Computed values

BaLa2PbO6 (R-3) was studied in mBJ, where its orientationally averaged effective hole mass (harmonic average) equals 1.162 mₑ.
CmO2 (Fm-3m, #225) (-0.5% biaxial strain in the (111) plane) was studied in PBEsol+U, where its magnetic moment per atom equals 2.0 Bohr magnetons per atom.
CO2 (Pa-3, #205) was studied in HLE17, where its me* equals 0.82 mₑ.
CrFe2S4 (P-1) was studied in PBEsol+DMFT, where its largest local d moment surviving at long times in the paramagnet equals 1.414 Bohr magnetons, its max. d-shell μ_inst equals 2.339 Bohr magnetons and its quasiparticle mass renormalisation equals 2.325.